Q: What does r²SCAN+rVV10 with HSE06 band edges give for a WTeS/phosphorene van der Waals heterostructure (remark: this method failed a lab check: barrier for holes)?
A: The valence-band offset (phosphorene minus WTeS) is 0.638 eV.

Task: estimate the r²SCAN+rVV10 result for MoTe2 (001) [P21/m] on MoS2 (0001) [R3m].
Answer: shortest interatomic distance across the interface 3.52 angstrom and dipole potential step across the interface -0.117 eV

Q: What does r²SCAN+rVV10 with HSE06 band edges give for an Ag3Sn (001) [Pmmn]/SrCaGe (101) [Pnma] stack (remark: this method failed a lab check: a barrier's change between two metals on one substrate)?
A: The n-SBH is 0.0953 eV and the p-SBH is 0.761 eV.

Task: estimate the a dielectric-dependent hybrid + SOC result for a β-(Al0.25Ga0.75)2O3/β-Al1.25In0.5Ga0.25O3 heterostructure on β-Ga2O3(010).
Answer: conduction-band offset (β-Al1.25In0.5Ga0.25O3 minus β-(Al0.25Ga0.75)2O3) -0.0629 eV, theoretical Eg(β-(Al0.25Ga0.75)2O3) 5.44 eV and theoretical Eg(β-Al1.25In0.5Ga0.25O3) 5.59 eV